First-principles data

Crystal, Symmetry, Functional, Distance to the next valence band [eV]
Na2PbI4, Cmmm, r2SCAN+rVV10, 0.50
monoclinic C4H4Ag2O4S, "P2_1/c, #14", r2SCAN+rVV10, 0.00
rhombohedral BiInO3, "R3c, #161", r2SCAN meta-GGA, 0.00
monoclinic NaBa2ReN4, "P2_1/m, #11", r2SCAN meta-GGA, 0.00